Crystal, System, Method, Smallest eigenvalue of the on-site force-constant matrix of Ni [eV/Å²], on-site force constant of Ni along the intermediate principal axis [eV/Å²], Maximum principal value of the onsite force-constant tensor Φii of the nickel atom [eV/Å²]
beta-Ga2O3, "Ni interstitial, defect charge +2, spin magnetic moment 2 μB", HSE, 13.6, 17.0, 22.8
m-ZrO2, "Ni interstitial, q = +2", GGA-PBEsol, 9.0, 31.4, 35.5